Computed values

According to r2SCAN+rVV10, orthorhombic Rb2LiGaSb2 (Ibam) has an average QTAIM charge of Rb of 0.72 e, an average QTAIM charge of Li of 0.87 e, an average QTAIM charge of Ga of 0.31 e and an average QTAIM charge of Sb of -1.31 e. According to r2SCAN, cubic YbPdCu4 (F-43m) has an average QTAIM charge of Yb of 1.42 e, an average QTAIM charge of Pd of -0.63 e and an average QTAIM charge of Cu of -0.20 e. According to r2SCAN, orthorhombic La4SiN2 (Cmcm) has an average QTAIM charge of La of 1.38 e, an average QTAIM charge of Si of -1.93 e and an average QTAIM charge of N of -1.80 e. At the r2SCAN+rVV10 level, triclinic C11H12O5 (P-1) shows an average QTAIM charge of C of 0.46 e, an average QTAIM charge of H of 0.07 e and an average QTAIM charge of O of -1.18 e. According to r2SCAN, trigonal HfAl4C4 (P-3m1) has an average QTAIM charge of Hf of 2.10 e, an average QTAIM charge of Al of 2.37 e and an average QTAIM charge of C of -2.90 e. At the r2SCAN+rVV10 level, triclinic tantalum(IV) selenide (P-1) shows an average QTAIM charge of Ta of 1.69 e and an average QTAIM charge of Se of -0.84 e. At the r2SCAN level, orthorhombic ordered Pd7Sb0.5As0.5 (Amm2) shows an average QTAIM charge of Pd of -0.07 e, an average QTAIM charge of Sb of 0.76 e and an average QTAIM charge of As of 0.21 e. According to r2SCAN+rVV10, monoclinic Ag2Mg3I8 (C2/m) has an average QTAIM charge of Ag of 0.31 e, an average QTAIM charge of Mg of 1.68 e and an average QTAIM charge of I of -0.71 e.